First-principles data

Within r²SCAN, ZrFeSi2 (#64) is found to have a modulus of elasticity in shear of 105 GPa, a Young's modulus of 251 GPa, a ν of 0.20, a theoretical density of 5.88 g/cm^3, a modulus of hydrostatic compression of 139 GPa and a universal anisotropy of 0.10.

Within r²SCAN, Nb2Ni3Cu (P63/mmc) is found to have a shortest Ni–Ni distance of 2.37 Å, a shortest Ni–Cu distance of 2.40 Å and a shortest Nb–Ni distance of 2.77 Å.

AgAsO2 (#5) was studied in r²SCAN, where its atomic volume equals 16.7 Å3/atom.

Within r²SCAN, Mg2Sc3CrS8 (R-3m) is found to have an in-plane (ab) electron effective mass of 1.5 m_e and an electron effective mass along the c axis of 1.6 m_e.

WMoO4 (Cmmm) was studied in r²SCAN+U, where its modulus of elasticity in shear equals 99.5 GPa, its Young's modulus equals 261 GPa, its ν equals 0.31, its theoretical density equals 8.08 g/cm^3, its modulus of hydrostatic compression equals 229 GPa and its universal anisotropy equals 2.9.

Within r²SCAN, YRh4Ge2 (#62) is found to have a ΔHf of -0.79 eV/atom.

Within r²SCAN+rVV10 shifted to the HSE06 gap, CsPmSnS3 (#11) is found to have a long-wavelength index of refraction of 2.41, an optical permittivity ε_opt of 5.82, a 589 nm refractive index of 2.61, a double refraction at long wavelengths of 0.348, a Δn at 589 nm of 0.710 and a direct absorption edge (α = 1 μm⁻¹) of 1.84 eV.

C5H4ClNO2 (#14) was studied in r²SCAN+rVV10, where its nitrogen 2p occupation number per atom equals 3.2, its centre of gravity of the occupied N 2p states with respect to the top of the valence band equals -4.63 eV, its chlorine 3p occupation number per atom equals 5.0 and its centre of gravity of the occupied Cl 3p states with respect to the top of the valence band equals -4.12 eV.